cubic palladium difluoride (PdF2) in #205 by r2SCAN → Pd RMS displacement per axis at 298 K 0.078 Å, F RMS displacement per axis at 298 K 0.104 Å
orthorhombic thallium iron bromide (TlFeBr3) in #62 by r2SCAN+U+rVV10 → Tl RMS displacement per axis at 298 K 0.167 Å, Fe RMS displacement per axis at 298 K 0.126 Å, Br RMS displacement per axis at 298 K 0.129 Å
elpasolite BiCs2F6Na in #225 by r2SCAN → Cs RMS displacement per axis at 298 K 0.137 Å, Na RMS displacement per axis at 298 K 0.116 Å, Bi RMS displacement per axis at 298 K 0.099 Å, F RMS displacement per axis at 298 K 0.171 Å
monoclinic silver nickel fluoride (Ag2Ni3F8) in #12 by r2SCAN+U → Ag RMS displacement per axis at 298 K 0.128 Å, Ni RMS displacement per axis at 298 K 0.100 Å, F RMS displacement per axis at 298 K 0.120 Å